compound	case	method	remark	net Ir growth per cycle at 100 °C [atoms/nm²]	net Ir growth per cycle at 200 °C [atoms/nm²]
thermal ALD of iridium on (211)-oriented iridium by sequential exposure to (C5H5)Ir(cod) and H2O	doses: 10 Pa for 2 s then 100 Pa for 10 s, with 5 s purges, cod: 1,5-cyclooctadiene	a mean-field microkinetic model on optB88-vdW//rev-vdW-DF2 (worse than guessing on published processes)	this model missed its lab check; every site acts as a step edge in the model; the model has no sink for the precursor's carbon, so any that stays limits growth; no growth of Ir, with solid C favoured; that may be false, as this functional puts deposition too far uphill	0.00	0.00